Computed values

1. the gas-phase dissociative ionization e⁻ + GeF(OH) → Ge(OH)⁺ + F + 2 e⁻: CCSD(T)//ωB97X-D3(BJ) (remark: not checked against measurements) 0 K thermochemical limit for the reaction 12.56 eV
2. the gas-phase ion-pair formation e⁻ + GeF3 → GeF2⁺ + F⁻ + e⁻: B2GP-PLYP-D3(BJ)//ωB97X-D3(BJ) (remark: not checked against measurements) 0 K thermochemical limit for the reaction 11.01 eV